{"compound": "monoclinic HfO2", "space_group": "P21/c", "method": "r²SCAN+U with the gap of HSE06", "shortest wavelength at which a waveguide's dispersion is anomalous [nm]": 501}
{"compound": "Ba8Zr3Sb4O24", "space_group": "I4/mmm", "method": "MPB, on r²SCAN with the gap of HSE06", "shortest wavelength at which a waveguide's dispersion is anomalous [nm]": 567}
{"compound": "KAlTiO4", "space_group": "P31c", "method": "MPB, on r²SCAN with the gap of HSE06", "shortest wavelength at which a waveguide's dispersion is anomalous [nm]": 764}
{"compound": "stannum indium sulfide", "space_group": "R3m", "method": "MPB, on r²SCAN+rVV10 with the gap of HSE06", "remark": "the shortest wavelength that was tried", "shortest wavelength at which a waveguide's dispersion is anomalous [nm]": 1036}
{"compound": "Ag2MgSnTe4", "space_group": "I-42m", "method": "MPB, on r²SCAN with the gap of HSE06", "shortest wavelength at which a waveguide's dispersion is anomalous [nm]": 1754}
{"compound": "MgAl2O4 spinel", "space_group": "Fd-3m", "method": "MPB, on r²SCAN with the gap of HSE06", "shortest wavelength at which a waveguide's dispersion is anomalous [nm]": 560}
{"compound": "Pb3(BO3)2", "space_group": "C2/m", "method": "MPB, on r²SCAN+rVV10 with the gap of HSE06", "shortest wavelength at which a waveguide's dispersion is anomalous [nm]": 711}
{"compound": "MgCd2Te3", "space_group": "Cc", "method": "MPB, on r²SCAN with the gap of HSE06", "shortest wavelength at which a waveguide's dispersion is anomalous [nm]": 910}